- clean tungsten (110) surface, reaction MoCl5 → MoCl5* (between the inhibitors) at a full inhibitor layer of CF3C2H4SH (bound by CF3C2H4SH → C3H4SF3* + ½ H2; 6.1 per nm²), less one molecule per cell,, A = 1.48 nm² per cell: rev-vdW-DF2//r2SCAN+rVV10 (remark: not checked against measurements; the inhibitors move aside, over an unknown barrier; the reference layer relaxed to a lower form) adsorbed-product state energy with respect to the isolated reactants -2.57 eV
- a-HfO2 with an OH site density of 6.7 sites/nm², reaction O-H* + HfCl4 → O-HfCl3* + HCl at a full inhibitor layer of pinacolborane (bound by HBpin + H* → BC6H12O2* + H2; 3.3 per nm²), less one molecule per cell,, 1.19 nm² surface unit cell, gas-phase pressure of 10 Pa: transition-state theory on r2SCAN+rVV10 (remark: not checked against measurements; one patch of a glass that a learned potential made; the rate leaves out the wait in a deeper state, so may be far too fast; with estimated vibrations) Ea for desorption of the gaseous product (Arrhenius, 250 °C) 0.31 eV, log₁₀ of the Arrhenius prefactor for desorption of the gaseous reaction product, in s⁻¹, at 250 °C 14.2, log10 of the rate coefficient for desorption of the gaseous product in s⁻¹ at 250 °C 11.3
- amorphous SiO2 (4.1 OH per nm²) after chemisorption of CoCp2 as O-Co(C5H5)* at O-H* sites with release of CpH, H2 adsorbed, A = 1.45 nm² per cell: transition-state theory on rev-vdW-DF2//r2SCAN+rVV10 (remark: not checked against measurements; one patch of a glass that a learned potential made; the precursor's own reaction is doubtful; the slab has a lower form) activation energy for molecular desorption from the Arrhenius equation at 250 °C 0.77 eV, log10 of the rate constant for non-dissociative desorption in s⁻¹ at 150 °C 6.6, log10 of the rate constant for non-dissociative desorption in s⁻¹ at 250 °C 8.3, log10 of the rate constant for non-dissociative desorption in s⁻¹ at 350 °C 9.5, log10 of the rate constant for non-dissociative desorption in s⁻¹ at 450 °C 10.4
- clean copper (111) surface, reaction HfCp(OMe)3 → Hf(OMe)3* + C5H5* (HfCp(OMe)3 = (cyclopentadienyl)trimethoxohafnium) at a full inhibitor layer of aniline (bound by aniline → C6H6N* + ½ H2; 5.4 per nm²), less one molecule per cell,, 1.48 nm² surface unit cell, gas-phase pressure of 10 Pa: transition-state theory on optB88-vdW//r2SCAN+rVV10 (remark: not checked against measurements; from a constrained structure, not a true saddle; the product can fall back, so it assumes a further step that takes 1 s; the top may be a constrained point on the way into the layer; with estimated vibrations) log10 of the net turnover frequency in s⁻¹ at 150 °C, neglecting competing reactions -20.3, log10 of the net turnover frequency in s⁻¹ at 250 °C, neglecting competing reactions -19.0, log10 of the net turnover frequency in s⁻¹ at 350 °C, neglecting competing reactions -18.1
- clean ruthenium (0001) surface, HfCl4 adsorbed on a full inhibitor layer of butylsilane (bound by SiH3(nBu) → SiC4H10* + H2; 6.3 per nm²), less one molecule per cell,, 1.57 nm² surface unit cell, gas-phase pressure of 10 Pa: transition-state theory on r2SCAN+rVV10 (remark: not checked against measurements; the reference layer relaxed to a lower form; with estimated vibrations) common logarithm of the fraction of sites occupied by the intact molecule at equilibrium at 250 °C, disregarding reactions -9.8
- TiN(100) (clean surface), reaction CCTBA → Co2(CO)6* + C6H10* (CCTBA = dicobalt hexacarbonyl tert-butylacetylene) at a full inhibitor layer of butanethiol (bound by BuSH → C4H9S* + ½ H2; 5.6 per nm²), less one molecule per cell,, 1.78 nm² surface unit cell, gas-phase pressure of 10 Pa: transition-state theory on r2SCAN+rVV10 (remark: not checked against measurements; a surface atom is drawn up, over an unknown barrier; from a constrained structure, not a true saddle; its electronic state is in doubt; the inhibitors move aside, over an unknown barrier; the reference layer relaxed to a lower form; with estimated vibrations) log10 of the forward prefactor in s⁻¹ at 250 °C, with the adsorbed state as the initial state 12.9, log10 k_fwd (k_fwd in s⁻¹, adsorbed reactant) at 250 °C -54.9